Boltzmann equation in r2SCAN predicts that In3AlO6 (R-3) has a relative coherence contribution to the lattice thermal conductivity at 300 K (r2SCAN) of 4.11 %, a ratio of maximum to minimum directional lattice thermal conductivity at 300 K from the Boltzmann transport equation with the r2SCAN functional of 1.21, a lowest directional κ_L at 300 K (r2SCAN, phonon BTE) of 11.21 W/m·K, an average frequency-normalised phonon broadening at 300 K at the r2SCAN level of 1.7 % and an average lattice thermal conductivity at 300 K from the Boltzmann transport equation with r2SCAN of 12.80 W/m·K.
Boltzmann equation in r2SCAN predicts that orthorhombic Cu2SiTe2Se (Cmc21, #36) has a relative coherence contribution to the lattice thermal conductivity at 300 K (r2SCAN) of 1.92 %, a ratio of maximum to minimum directional lattice thermal conductivity at 300 K from the Boltzmann transport equation with the r2SCAN functional of 1.07, a lowest directional κ_L at 300 K (r2SCAN, phonon BTE) of 4.82 W/m·K, an average frequency-normalised phonon broadening at 300 K at the r2SCAN level of 1.5 % and an average lattice thermal conductivity at 300 K from the Boltzmann transport equation with r2SCAN of 4.97 W/m·K.
Boltzmann equation in r2SCAN gives SrTa8O14 (Pbam) a relative coherence contribution to the lattice thermal conductivity at 300 K (r2SCAN) of 7.10 %, a ratio of maximum to minimum directional lattice thermal conductivity at 300 K from the Boltzmann transport equation with the r2SCAN functional of 1.51, a lowest directional κ_L at 300 K (r2SCAN, phonon BTE) of 4.03 W/m·K, an average frequency-normalised phonon broadening at 300 K at the r2SCAN level of 1.2 % and an average lattice thermal conductivity at 300 K from the Boltzmann transport equation with r2SCAN of 5.14 W/m·K.
Boltzmann equation in r2SCAN predicts that Ba3(BO3)P (P63/mmc) has a relative coherence contribution to the lattice thermal conductivity at 300 K (r2SCAN) of 8.70 %, a ratio of maximum to minimum directional lattice thermal conductivity at 300 K from the Boltzmann transport equation with the r2SCAN functional of 1.20, a lowest directional κ_L at 300 K (r2SCAN, phonon BTE) of 1.53 W/m·K, an average frequency-normalised phonon broadening at 300 K at the r2SCAN level of 4.3 % and an average lattice thermal conductivity at 300 K from the Boltzmann transport equation with r2SCAN of 1.73 W/m·K.
Boltzmann equation in r2SCAN predicts that matlockite-type BaHCl has a relative coherence contribution to the lattice thermal conductivity at 300 K (r2SCAN) of 2.49 %, a ratio of maximum to minimum directional lattice thermal conductivity at 300 K from the Boltzmann transport equation with the r2SCAN functional of 1.63, a lowest directional κ_L at 300 K (r2SCAN, phonon BTE) of 2.52 W/m·K, an average frequency-normalised phonon broadening at 300 K at the r2SCAN level of 2.5 % and an average lattice thermal conductivity at 300 K from the Boltzmann transport equation with r2SCAN of 3.59 W/m·K.
Boltzmann equation in r2SCAN predicts that tetragonal BaLa2ZnO5 (I4/mcm, #140) has a relative coherence contribution to the lattice thermal conductivity at 300 K (r2SCAN) of 18.79 %, a ratio of maximum to minimum directional lattice thermal conductivity at 300 K from the Boltzmann transport equation with the r2SCAN functional of 1.17, a lowest directional κ_L at 300 K (r2SCAN, phonon BTE) of 2.38 W/m·K, an average frequency-normalised phonon broadening at 300 K at the r2SCAN level of 3.5 % and an average lattice thermal conductivity at 300 K from the Boltzmann transport equation with r2SCAN of 2.52 W/m·K.
Boltzmann equation in r2SCAN predicts that monoclinic Cu2CdSnSe3S (Cm, #8) has a relative coherence contribution to the lattice thermal conductivity at 300 K (r2SCAN) of 1.99 % and an average frequency-normalised phonon broadening at 300 K at the r2SCAN level of 4.0 %.
Boltzmann equation in r2SCAN predicts that monoclinic AgCdAlTe3 (Cm, #8) has a relative coherence contribution to the lattice thermal conductivity at 300 K (r2SCAN) of 3.15 %, a ratio of maximum to minimum directional lattice thermal conductivity at 300 K from the Boltzmann transport equation with the r2SCAN functional of 1.29, a lowest directional κ_L at 300 K (r2SCAN, phonon BTE) of 1.78 W/m·K, an average frequency-normalised phonon broadening at 300 K at the r2SCAN level of 3.0 % and an average lattice thermal conductivity at 300 K from the Boltzmann transport equation with r2SCAN of 2.00 W/m·K.